According to r²SCAN ΔSCF on r²SCAN+rVV10 geometries, a surface Zn atom (bonded to 4 O; 1.3 Å below the adsorbate-free surface's top heavy atom; one of 2 alike) beside intact adsorbed AlCl3 on hydroxylated wurtzite ZnO(0001) surface with 5.6 OH per nm² in bridge sites (θ = 0.92 nm⁻²) (remark: its lab check passed, but had no case like this; the slab has an unscreened polarization field; partly dissociated, with a bond stretched by over 18%; the slab's own field lowers the top's lines by roughly 0.2 eV against the substrate's; its calibration, in a metal, may not carry over; at best metastable, as a reacted form is lower; a bond of the surface opens) has a core-level Zn 2p3/2 binding energy (from the vacuum level of the adsorbate-free surface, calibrated to one measured line) of 1024.69 eV.